First-principles data

low-density amorphous structure of InGaZnO4 at 5.24 grams per cubic centimetre, O atom (bonded to 2 In and 1 Ga; 2.81 Å from the defect) at an O vacancy (charge +2; the missing O was bonded to 2 Ga and 1 Zn; nearest metals Zn at 2.3 Å, Ga at 2.5 Å, Ga at 2.7 Å, In at 3.3 Å and Ga at 3.8 Å)
functional: HSE06 on r2SCAN geometries
remark: such values missed their lab check; a learned potential made the glass; includes a lasting rearrangement of the glass; the sign means little, as η is near 1
NQCC C_Q for ¹⁷O: 3.23 MHz